Simulation summary

Task: estimate the r2SCAN result for an O atom (bonded to 1 Ga and 3 Zn; to 1 Ga and 2 Zn without the defect; 3.57 Å from the defect) at an O vacancy holding one H (charge +1; as H on metal; the missing O was bonded to 1 In, 1 Ga and 2 Zn; nearest metals Ga at 1.9 Å, In at 2.3 Å, Zn at 2.6 Å, Zn at 3.1 Å and In at 3.6 Å) in amorphous InGaZnO4 (remark: not checked against measurements; a learned potential made the glass; includes a lasting rearrangement of the glass; without the cell's charged background, about 0.2 eV higher per unit of positive charge; with the core hole its sign may differ).
Answer: initial-state O 1s core-level binding energy shift relative to the O average in the defect-free film -0.42 eV and O 1s BE shift (initial state only, same atom, defective minus pristine) -0.21 eV

Q: What does RPBE//rev-vdW-DF2 give for Cl/TiSi(210) (atomic adlayer, Si-terminated substrate, b < c < a) (0.97 nm² surface supercell) (remark: not checked against measurements)?
A: The integral formation energy per adsorbate at 8.2 nm⁻², referred to gaseous Cl<sub>2</sub> is -1.53 eV and the integral formation energy per adsorbate at 10.3 nm⁻², referred to gaseous Cl<sub>2</sub> is -1.23 eV.

Q: What does scalar-relativistic CCSD(T) give for an isolated pair of neutral Cl and Re atoms (lowest electronic state found, classical scattering by the repulsive part of the potential, by centre-of-mass energy) (remark: not checked against measurements)?
A: The momentum-transfer cross section at 100 eV is 4.10 Å², the momentum-transfer cross section at 300 eV is 2.57 Å², the momentum-transfer cross section at 1000 eV is 1.38 Å² and the momentum-transfer cross section at 3000 eV is 0.712 Å².

Q: What does PBE0-D3(BJ) on r2SCAN+rVV10 geometries give for the reaction B-N + NH3 → B-NH2 + H-N of one molecule with one B-N bond in SiBCN (amorphous, 8 at% H, model formula Si<sub>28</sub>B<sub>24</sub>N<sub>54</sub>C<sub>8</sub>H<sub>10</sub>) (at one reaction site screened for a low transition-state energy, with a 1.46 Å bond, first shell of attacked B: 1 N and 2 C, of leaving N: 1 B and 2 Si at 98° and 130° from that bond) (remark: the glass is a bond-switching model; this glass's gap and easiest reactions may be those of defects)?
A: The calculated HOMO–LUMO gap at Γ of the initial molecule-free cell is 3.82 eV and the calculated zone-centre energy gap of the cell before the neighbouring molecule reacts is 3.77 eV.

Task: estimate the HSE06 on r2SCAN geometries result for an O atom (bonded to 3 In and 1 Zn; 3.50 Å from the defect) at interstitial H (charge -1; as H on metal; nearest metals In at 1.8 Å, Zn at 1.8 Å, In at 2.8 Å, Zn at 2.8 Å and Zn at 3.0 Å) in amorphous InGaZnO_x (In/Ga/Zn molar ratio 3/1/2) (remark: such values missed their lab check; a learned potential made the glass; usually not the lowest form at this charge; includes a lasting rearrangement of the glass).
Answer: C_Q (e²qQ/h) of ¹⁷O 1.53 MHz

Task: estimate the r2SCAN+rVV10//rev-vdW-DF2 result for NH<sub>2</sub>NH(ads) → NHNH(ads) + H(ads) on the Ru(0001) surface (remark: the same calculation in rev-vdW-DF2 missed its lab check).
Answer: activation energy from the adsorbed reactant 1.34 eV

Q: What does r2SCAN+rVV10 give for the reaction O-H* + HfCl4 → O-HfCl3* + HCl on TiN(111) terminated by a full O overlayer where the next N plane would sit, with one H per three O (0.93 nm² surface unit cell) (remark: not checked against measurements; other bonds change too)?
A: The ΔE<sub>r</sub> for forming the adsorbed products from the non-interacting reactants is -1.56 eV, the energy of the separated products relative to the separated reactants is -1.30 eV and the ΔE<sub>des</sub> (gaseous product) is 0.26 eV.

Q: What does r2SCAN give for O vacancy in amorphous Ga–Zn–O with a cation ratio Ga:Zn of 1:1 (number of atoms: 162, sample index: 7) (remark: a learned potential made the glass; not checked against measurements)?
A: The percolation threshold energy for long-range hopping above the most stable site, charge state +2 is 1.69 eV.